First-principles data

Calculations on the fluorine-vacancy pair (F_O–V_O) in baddeleyite-type hafnia (charge 0, spin 1/2, on the O site with 4 Hf at a mean 2.20 Å and the O site with 3 Hf at a mean 2.08 Å, about C1 symmetry, nucleus: Hf with 6 O at 2.03 to 2.28 Å, 3.28 Å from the atom with the most spin) with PBEsol on HSE06 geometries (remark: hardly checked against measurements for such a metal; the orbital term is left out, and may be large; the isotropic part lacks core polarization) yield a ¹⁷⁷Hf isotropic hyperfine parameter a_iso of 3.38 MHz and an axial part (A∥ − A_iso)/2 of the ¹⁷⁷Hf hyperfine tensor of -2.60 MHz.